DFT results

| formula | case | method | surface energy [J/m2] |
|---|---|---|---|
| cubic cesium hexafluoroaluminate | (110) slab, 6.5 Å thick film | PBEsol | 0.21 |